the gas-phase reaction [Ga(NEtMe)3]2 → 2 Ga(NEtMe)3; r2SCAN-D4//PBE0-D3(BJ) (remark: not checked against measurements); ΔH$_{diss}$(298 K) 163.8 kJ mol⁻¹